* unsupported (100) nanosheet comprising 8 cationic layers of orthorhombic Pca21-Hf<sub>0.5</sub>Zr<sub>0.5</sub>O<sub>2</sub>, polar axis c, Hf and Zr in alternate planes, in-plane lattice relaxed, with areas as cut, bare, faces named by its polarization as cut: r²SCAN+rVV10 (remark: not checked against measurements) bulk energy difference ΔE, parent phase minus monoclinic (P21/c) phase 38.7 meV per cation